compound & symmetry & method & result \\
\hline
CsCuScBr6 & P1, no. 1 & r2SCAN+rVV10 & site-resolved magnetic moment (Cu) 0.49 μB \\
Ag7Zn2InSb2 & Cmmm & r²SCAN & interband contribution to ε2 at 3 eV 10; interband contribution to ε2 at 5 eV 4.5 \\
WMo4Si3 & I4/mcm, no. 140 & r²SCAN & shear modulus G 133 GPa; Young's modulus 342 GPa; Poisson ratio (ν) 0.28; crystal density 9.48 g/cm3; bulk modulus 261 GPa; universal anisotropy index (5G_V/GR + KV/KR − 6) 0.11 \\
FrYbMnSe3 & Cmcm, no. 63 & r2SCAN+rVV10 & formation energy from the elements -1.5 eV/atom \\